DFT results

1. La2Au6Al in P-3m1, (11-20) surface, 12.5 Å film: WC (remark: doubtful: it includes the strain energy of another functional's geometry) surface energy per unit area 1.2 J/m^2
2. Au$_6$AgSn$_5$ in No. 6, neutral vacant Sn site ($\mathrm{Va_{Sn}}$) (site 5 of 5), 24 atoms/cell: MS-B86bl density of states N(E) averaged over approximately E$_F$ ± 0.4 eV 0.371 states/eV per atom
3. SrPt$_2$GaAl in No. 119, Pd incorporated on the Pt sublattice ($\mathrm{Pd_{Pt}}$), 1 in every 10 substituted: r²SCAN+SOC density of states N(E) averaged over approximately E$_F$ ± 0.4 eV 0.433 states/eV per atom
4. Ca$_2$PtAu(010) slab in No. 38, film 5.8 angstroms in thickness: PBEsol surface energy per unit area 1.0 J/m^2
5. Au$_6$CuAl$_2$ in No. 69: PBEsol lowest optical phonon frequency at Γ (imaginary shown as negative) 44.52 cm⁻¹
6. Sc$_3$ZnAl$_3$Si$_2$(10$\bar{1}$0) slab in No. 189, film 5.8 angstroms in thickness: MACE-MPA-0 (machine-learned potential) surface energy per unit area 1.4 J/m^2
7. Pu$_2$Zn$_3$Ga in No. 166: PET-OMat-S (machine-learned potential) highest Γ-point phonon frequency of the simulation cell 215.5 cm⁻¹, mixing enthalpy with respect to Fd$\bar{3}$m PuZn$_2$ and Fd$\bar{3}$m PuGa$_2$ -24.04 meV per atom
8. La2FePdO6 in R-3, Ni substituting for Pd, 1 in 4: r²SCAN+rVV10 (remark: not the ground state) density of states N(E) averaged over approximately E$_F$ ± 0.4 eV 0.152 states/eV per atom, spin polarisation of the electronic states near the Fermi level -62.31 %, net spin magnetic moment per cell 19.97 μ_B, maximum atom-resolved spin moment 3.814 μ_B